{"compound": "wurtzite AlN", "system": "Be_Al-V_N pair, charge +1, spin 1/2, about Cs symmetry, nucleus: Al with 4 N at 1.88 to 1.91 Å, 3.11 Å from the atom with the most spin", "method": "PBEsol on HSE06 geometries", "remark": "the isotropic part lacks core polarization", "²⁷Al isotropic hyperfine coupling constant [MHz]": 8.08, "²⁷Al dipolar hyperfine coupling b (A∥ = a_iso + 2b) [MHz]": 0.42}